Computed values

## 2H-SiC
DFT (PBE) results
total energy with respect to the R3m structure: 3.33 meV per atom